AgI6K2La (space group P-3m1, No. 164) by PET-MAD-S 1.6 (machine-learned potential) (remark: without LO-TO splitting) -> top optical phonon 146 cm-1
CaMgS3Sr (space group C2/c, No. 15), at the lattice parameters of SrCaMgSe3 by hybrid DFT (HSE06) (remark: without LO-TO splitting) -> top optical phonon 256 cm-1
CsLiSnBr4Cl2 (space group C2) by WC (remark: without LO-TO splitting) -> top optical phonon 311 cm-1
CGaRe2 (space group P6_3/mmc, No. 194) by DFT (PBEsol) (remark: without LO-TO splitting) -> top optical phonon 681 cm-1